Within DFT-PBE, Ge2 Si4 Ta2 W1 [C2, no. 5] is found to have a density ρ of 9.930 g cm⁻³, a mean nearest-neighbor separation of 2.580 Å, a lattice constant a of 4.808 Å, a unit-cell edge length b of 8.418 Å, a lattice constant c of 6.638 Å and a lattice angle β of the conventional cell of 90.13 deg. Cd2 Dy4 Li1 Re1 [R3̄m, no. 166] was studied in DFT-PBEsol, where its density ρ equals 9.436 g cm⁻³, its mean nearest-neighbor separation equals 2.983 Å, its lattice constant a equals 5.117 Å, its lattice constant c equals 24.86 Å and its mean bond length between the Re site and its 8 nearest neighbours equals 3.009 Å. Within DFT (LDA), GaAl2N3 [P3m1] (P3m1 order with 33% unlike pairs) is found to have a density ρ of 4.346 g cm⁻³, a mean nearest-neighbor separation of 1.892 Å, a lattice constant a of 3.114 Å and a lattice constant c of 15.08 Å. Within PBE+D3(BJ), Cu1 In1 S1 Se1 [P3m1, no. 156] is found to have a density ρ of 5.247 g cm⁻³, a mean nearest-neighbor separation of 2.393 Å, a lattice constant a of 4.009 Å, a lattice constant c of 6.580 Å and a mean bond length between the Cu site and its 3 nearest neighbours of 2.365 Å. Within DFT-PBE, C3 Si2 Zr1 [P3m1, no. 156] is found to have a density ρ of 4.088 g cm⁻³, a mean nearest-neighbor separation of 1.959 Å, a lattice constant a of 3.246 Å, a lattice constant c of 16.33 Å and a mean bond length between the Zr site and its 4 nearest neighbours of 2.135 Å. Ga2 In1 N3 [I4/mmm, no. 139] was studied in DFT-PBE, where its density ρ equals 7.483 g cm⁻³, its mean nearest-neighbor separation equals 2.102 Å, its lattice constant a equals 3.151 Å, its lattice constant c equals 13.24 Å and its mean bond length between the Ga site and its 6 nearest neighbours equals 2.205 Å. AlN [F-43m] (-0.8% biaxial strain in the (001) plane) was studied in DFT-PBEsol, where its density ρ equals 3.270 g cm⁻³, its mean nearest-neighbor separation equals 1.891 Å, its d_min(N–first shell) equals 1.891 Å, its largest N–ligand distance in the first coordination shell equals 1.891 Å and its strain component in the direction normal to (001) equals 0.865 %. When unstrained AlN (2H, P63mc) is measured, the density is 3.26 g/cm³. CaCdAsCl [P-6m2] was studied in DFT-PBEsol, where its density ρ equals 3.908 g cm⁻³, its mean nearest-neighbor separation equals 2.680 Å, its lattice constant a equals 4.641 Å, its lattice constant c equals 5.988 Å and its mean bond length between the Ca site and its 5 nearest neighbours equals 2.805 Å. CaCd2Zn3O6 [P3m1] was studied in DFT-PBE, where its density ρ equals 5.205 g cm⁻³, its mean nearest-neighbor separation equals 2.053 Å, its lattice constant a equals 3.480 Å, its lattice constant c equals 16.95 Å and its mean bond length between the Ca site and its 4 nearest neighbours equals 2.199 Å. Within DFT-r2SCAN, HfGeSi2O8 [P2] is found to have a density ρ of 5.888 g cm⁻³ and a mean nearest-neighbor separation of 1.812 Å. Within DFT-PBE, double perovskite Ba₂FeMoO₆ is found to have a density ρ of 6.421 g cm⁻³, a mean nearest-neighbor separation of 2.160 Å, a lattice constant a of 8.145 Å and a mean bond length between the Fe site and its 6 nearest neighbours of 2.112 Å. Experimentally, it has a = 8.06 Å (double perovskite). S2 Se4 Ti3 [P3̄m1, no. 164] was studied in PBE+D3(BJ), where its density ρ equals 4.909 g cm⁻³, its mean nearest-neighbor separation equals 2.480 Å, its lattice constant a equals 3.438 Å, its lattice constant c equals 17.30 Å and its mean bond length between the Ti site and its 6 nearest neighbours equals 2.497 Å. Within DFT-PBE, Co6 Nb1 W1 [P6̄m2, no. 187] (magnetic moments reversed on every other (0001) plane) is found to have a density ρ of 11.17 g cm⁻³ and a mean nearest-neighbor separation of 2.484 Å. Al2 C1 P1 Ti4 [P3̄m1, no. 164] was studied in DFT-PBEsol, where its density ρ equals 4.011 g cm⁻³, its mean nearest-neighbor separation equals 2.384 Å, its lattice constant a equals 3.138 Å, its lattice constant c equals 14.00 Å and its mean bond length between the P site and its 6 nearest neighbours equals 2.340 Å. Within DFT-PBE, CsCl-type SiRu [Pm-3m] is found to have a density ρ of 8.473 g cm⁻³, a mean nearest-neighbor separation of 2.543 Å, a lattice constant a of 2.936 Å and a mean bond length between the Si site and its 8 nearest neighbours of 2.543 Å. In the lab, SiRu (Pm-3m) shows a density of 8.5 g/cm³ (β, B2) and a = 2.909 Å (CsCl type). Within DFT-r2SCAN, Ba2 Hf1 O6 Ru1 [Fm3̄m, no. 225] (-0.75% [001] uniaxial strain) is found to have a density ρ of 7.978 g cm⁻³, a mean nearest-neighbor separation of 2.185 Å, a d_min(Hf–first shell) of 2.055 Å, a largest Hf–ligand distance in the first coordination shell of 2.073 Å and an average transverse strain of 0.175 %.